| Compound | Symmetry | Case | Theory | Result |
|---|---|---|---|---|
| CaMg<sub>3</sub>Se<sub>4</sub> | No. 8 | ε_[010] = -2.4%, uniaxial | HSE06 hybrid DFT | theoretical minimum direct energy gap 3.555 eV |
| BeZnSnSiAs4 | I-4 | - | r2SCAN meta-GGA | harmonic mean of the directional hole effective masses 0.172 m_0 |